oxygen vacancy after addition of 2 H in the near-interface region of Al2O3 (amorphous) on In2O3(001) (bixbyite), distance to interface 1: 7.3 Å, bixbyite In2O3 side by TASK (remark: one site in one model; a metastable level in HSE06; the passivant doesn't stay bonded at the defect; an unsure charge correction; the same calculation in HSE06 missed its lab check) -> +4/+3 ionization level above the VBM of bixbyite In2O3 2.18 eV